Calculated properties

compound & symmetry & theory & remark & result \\
\hline
Cd7HgS8 & P3m1 & DFT-PBEsol & doubtful & mean high-frequency relative permittivity 6.849; isotropic average of the lattice thermal conductivity tensor at 300 K 4.546 W/(m·K); lattice contribution to the thermal conductivity normal to the c axis at 300 K 5.427 W/(m·K); lattice thermal conductivity κ$_{L}$ along c at 300 K 2.785 W/(m·K); direction-averaged lattice contribution to the thermal conductivity at 300 K with every element isotopically pure 4.705 W/(m·K); polarization-averaged long-wavelength refractive index 2.617 \\
KRbTe$_{5}$ & No. 8 & DFT-r2SCAN & doubtful & mean high-frequency relative permittivity 11.64; polarization-averaged long-wavelength refractive index 3.412 \\